At the DFT (LDA) level, TiWS3Te [P3m1] shows a net moment of 0.0 μB per atom.
At the GW (G₀W₀@PBE) level, WMoO₆ [Pmm2, #25] shows a theoretical smallest direct gap of 1.331 eV.